DFT results

- CsRbK4O2Cl2 in P4/m: r2SCAN meta-GGA E_f -1.6 eV per atom
- Nb5Ge (niobium germanide) in Cmmm: HSE06 hybrid DFT (remark: doubtful: it includes the strain energy of another functional's geometry) E_f -0.2 eV per atom
- ZrPdSn intermetallic in Pnma: vdW-DF3-opt2 (remark: doubtful: it includes the strain energy of another functional's geometry) E_f -0.7 eV per atom
- V4CrTe4 (vanadium chromium telluride) in I4/m: DFT (PBEsol) E_f -0.3 eV per atom
- NbPd2 intermetallic in Immm: DFT-LDA (remark: doubtful: it includes the strain energy of another functional's geometry) E_f -0.5 eV per atom
- HfCl2Br2 in P2/c: HSE06+D3(BJ) E_f -1.9 eV per atom
- K2CuSb (potassium copper antimonide) in Cmcm: r2SCAN meta-GGA E_f -0.4 eV per atom
- HfZrNb4Al8 in P4/mmm: DFT (PBEsol) E_f -0.4 eV per atom
- Hf2Ta2Te3SSe4 in Cm: rev-vdW-DF2 E_f -0.9 eV per atom
- ScCo4Sb2 (scandium cobalt antimonide) in P42/mnm: r2SCAN meta-GGA E_f -0.2 eV per atom
- Ir3Cu4Al3 intermetallic in P2/m: HSE06 hybrid DFT (remark: doubtful: it includes the strain energy of another functional's geometry) E_f -0.3 eV per atom
- MgSc3Ru2 in P4/mmm: r2SCAN+D3(BJ)-ATM E_f -0.5 eV per atom
- Mn6GeGa in Amm2: r2SCAN meta-GGA (remark: doubtful: it includes the strain energy of another functional's geometry) E_f 0.1 eV per atom
- ordered Ti2ZnAl1.5Ga1.5 in Cm: r2SCAN+D3(BJ)-ATM (remark: doubtful: it includes the strain energy of another functional's geometry) E_f -0.5 eV per atom
- MnFe2Ni in P-6m2: PET-OMat-S (machine-learned potential) E_f 0.0 eV per atom
- Hf4CuZn3 in P4/mmm: DFT (PBEsol) E_f -0.2 eV per atom
- mercury sulfide in P42/mnm: HSE06 hybrid DFT (remark: doubtful: it includes the strain energy of another functional's geometry) E_f -0.2 eV per atom; vs experimental value: HgS (phase not stated): formation enthalpy -58.2 kJ/mol (298 K)
- Zr2Nb3Fe intermetallic in R-3m: HSE06 hybrid DFT (remark: doubtful: it includes the strain energy of another functional's geometry) E_f 0.1 eV per atom
- Al3Tl6Ag2MgCa3 in F222: DFT (PBEsol) E_f -0.1 eV per atom
- Ta2NbMoTe8 (tantalum niobium molybdenum telluride) in Imm2: SOGGA11 (remark: doubtful: it includes the strain energy of another functional's geometry) E_f -0.4 eV per atom
- LaSc2Ni intermetallic in P4/mmm: r2SCAN meta-GGA E_f -0.2 eV per atom
- Pb3STeSe in C2/m: vdW-DF-cx (remark: doubtful: it includes the strain energy of another functional's geometry) E_f -0.5 eV per atom
- ordered Sr3In0.5Al0.5 in I4/mmm: TM (remark: doubtful: it includes the strain energy of another functional's geometry) E_f -0.1 eV per atom
- La2SeF2Cl2 in R-3m: PET-MAD-S 1.6+D3(BJ) (machine-learned potential) E_f -3.4 eV per atom